First-principles data

formula & space group & theory & remark & result \\
\hline
trigonal PtZnF$_{6}$ & P-31c & GGA-PBEsol & - & VRH shear modulus G 26.07 GPa; E$_{VRH}$ 65.91 GPa; C11 65.51 GPa; C12 26.06 GPa; C13 39.00 GPa \\
monoclinic CuCo$_{2}$ & P2/m & MACE-MPA-0 (machine-learned potential) & - & VRH shear modulus G 84.25 GPa; E$_{VRH}$ 218.6 GPa; Poisson's ratio (Voigt–Reuss–Hill average) 0.298; isotropic aggregate V$_{P}$ 5.725 km/s; transverse sound velocity v$_{t}$ of the polycrystalline aggregate 3.073 km/s; θ$_{D}$^el 455.9 K \\
hexagonal Zn$_{4}$AgSc & P6$_{3}$mc & PET-OMAD-S (machine-learned potential) & - & VRH shear modulus G 29.99 GPa; E$_{VRH}$ 81.23 GPa; C11 137.9 GPa; C12 82.92 GPa; C13 62.23 GPa; C33 145.6 GPa \\
rhombohedral ZnCu$_{2}$Rh$_{2}$ & R-3m & PET-OMat-S (machine-learned potential) & - & VRH shear modulus G 70.25 GPa; E$_{VRH}$ 183.9 GPa; C11 295.2 GPa; C12 112.0 GPa; C13 89.39 GPa; C33 276.6 GPa \\
tetragonal PbSrTe$_{2}$ & P4/mmm & SG4 & - & VRH shear modulus G 21.28 GPa; E$_{VRH}$ 54.29 GPa; C11 69.77 GPa; C12 42.00 GPa; C13 8.63 GPa \\
Ba2ScAuS6 & Fm-3m & MACE-MPA-0 (machine-learned potential) & - & VRH shear modulus G 18.50 GPa; E$_{VRH}$ 50.29 GPa; C11 97.01 GPa; C12 40.69 GPa; C44 13.88 GPa; Poisson's ratio (Voigt–Reuss–Hill average) 0.359 \\
CeMnOTe2 & C2/m & PET-OMat-S (machine-learned potential) & - & VRH shear modulus G 28.72 GPa; E$_{VRH}$ 72.62 GPa; Poisson's ratio (Voigt–Reuss–Hill average) 0.264; isotropic aggregate V$_{P}$ 3.634 km/s; transverse sound velocity v$_{t}$ of the polycrystalline aggregate 2.057 km/s; θ$_{D}$^el 240.1 K \\
trigonal Cu$_{7}$Ni$_{2}$ & P-31m & SevenNet-l3i5 (machine-learned potential) & - & VRH shear modulus G 48.31 GPa; E$_{VRH}$ 132.1 GPa; C11 254.3 GPa; C12 138.8 GPa; C13 113.1 GPa; C33 257.5 GPa \\
Hf2AlSi2 & Immm & PET-OMat-S (machine-learned potential) & - & VRH shear modulus G 69.85 GPa; E$_{VRH}$ 179.4 GPa; Poisson's ratio (Voigt–Reuss–Hill average) 0.284; isotropic aggregate V$_{P}$ 5.169 km/s; transverse sound velocity v$_{t}$ of the polycrystalline aggregate 2.838 km/s; θ$_{D}$^el 367.4 K \\
rhombohedral Hg$_{2}$Cd$_{5}$Te$_{7}$ & R3m & Stillinger-Weber (force field) & - & VRH shear modulus G 18.24 GPa; E$_{VRH}$ 47.88 GPa; C11 69.08 GPa; C12 30.51 GPa; C13 28.06 GPa; C33 71.41 GPa \\
hexagonal ScSH & P-6m2 & PET-OMAD-S (machine-learned potential) & - & VRH shear modulus G 87.64 GPa; E$_{VRH}$ 201.6 GPa; C11 213.6 GPa; C12 45.56 GPa; C13 31.73 GPa; C33 218.9 GPa \\
tetragonal Al$_{5}$Ir$_{4}$Mn & P4/mmm & SevenNet-0 (machine-learned potential) & - & VRH shear modulus G 29.87 GPa; E$_{VRH}$ 84.10 GPa; C11 176.6 GPa; C12 146.3 GPa; C13 138.8 GPa; C33 166.7 GPa \\
Cs2RbRhO6 & Fm-3m & PET-OMat-S (machine-learned potential) & - & VRH shear modulus G 13.06 GPa; E$_{VRH}$ 33.89 GPa; C11 61.69 GPa; C12 11.06 GPa; C44 8.10 GPa; Poisson's ratio (Voigt–Reuss–Hill average) 0.298 \\
cubic Ti$_{3}$TaC$_{4}$ & Pm-3m & PET-MAD-S 1.6 (machine-learned potential) & - & VRH shear modulus G 176.4 GPa; E$_{VRH}$ 427.4 GPa; C11 539.5 GPa; C12 100.1 GPa; C44 152.3 GPa; Poisson's ratio (Voigt–Reuss–Hill average) 0.211 \\
tetragonal Cu$_{5}$Nb$_{3}$ & P4/mmm & SevenNet-l3i5 (machine-learned potential) & doubtful: it relaxed to a cell whose proportions differ from the given one's by over 8% & VRH shear modulus G 45.01 GPa; E$_{VRH}$ 123.5 GPa; C11 221.7 GPa; C12 114.7 GPa; C13 137.4 GPa; C33 225.0 GPa \\
trigonal AgNi$_{4}$Ir & P3m1 & MACE-MPA-0 (machine-learned potential) & - & VRH shear modulus G 73.78 GPa; E$_{VRH}$ 196.6 GPa; C11 354.5 GPa; C12 188.6 GPa; C13 107.6 GPa; C33 280.5 GPa \\
trigonal La$_{2}$GeBr$_{2}$ & P-3m1 & rev-vdW-DF2 & - & VRH shear modulus G 15.17 GPa; E$_{VRH}$ 38.08 GPa; C11 65.41 GPa; C12 21.82 GPa; C13 15.33 GPa \\
AgPtCuAl5 & P4mm & PET-OMat-S (machine-learned potential) & - & VRH shear modulus G 22.15 GPa; E$_{VRH}$ 61.94 GPa; C11 139.7 GPa; C12 88.25 GPa; C13 78.28 GPa; C33 141.3 GPa \\
tetragonal PbGe$_{4}$SiN$_{8}$ & I-4 & PET-OMat-S (machine-learned potential) & - & VRH shear modulus G 85.93 GPa; E$_{VRH}$ 220.6 GPa; C11 237.7 GPa; C12 131.9 GPa; C13 134.5 GPa; C33 251.4 GPa \\
orthorhombic SnIn$_{2}$MgN$_{4}$ & Pmm2 & PET-MAD-S 1.6 (machine-learned potential) & - & VRH shear modulus G 63.03 GPa; E$_{VRH}$ 164.8 GPa; Poisson's ratio (Voigt–Reuss–Hill average) 0.307; isotropic aggregate V$_{P}$ 5.991 km/s; transverse sound velocity v$_{t}$ of the polycrystalline aggregate 3.159 km/s; θ$_{D}$^el 435.4 K \\
rhombohedral CaSrSSe & R3m & GGA-PBEsol & - & VRH shear modulus G 34.23 GPa; E$_{VRH}$ 84.39 GPa; C11 94.96 GPa; C12 27.53 GPa; C13 34.92 GPa \\
monoclinic Ni$_{3}$PdZr$_{3}$P$_{4}$ & Pm & PET-OMat-S (machine-learned potential) & - & VRH shear modulus G 76.06 GPa; E$_{VRH}$ 195.0 GPa; Poisson's ratio (Voigt–Reuss–Hill average) 0.282; isotropic aggregate V$_{P}$ 6.130 km/s; transverse sound velocity v$_{t}$ of the polycrystalline aggregate 3.379 km/s; θ$_{D}$^el 450.5 K \\
trigonal In$_{3}$CuSc$_{2}$ & P3m1 & PET-OMAD-S (machine-learned potential) & - & VRH shear modulus G 38.67 GPa; E$_{VRH}$ 98.78 GPa; C11 135.0 GPa; C12 71.44 GPa; C13 42.11 GPa; C33 100.4 GPa \\
Ba2ZrBiO6 & P21/c & SevenNet-l3i5 (machine-learned potential) & doubtful & VRH shear modulus G 56.19 GPa; E$_{VRH}$ 147.2 GPa; Poisson's ratio (Voigt–Reuss–Hill average) 0.310; isotropic aggregate V$_{P}$ 5.456 km/s; transverse sound velocity v$_{t}$ of the polycrystalline aggregate 2.865 km/s; θ$_{D}$^el 376.4 K \\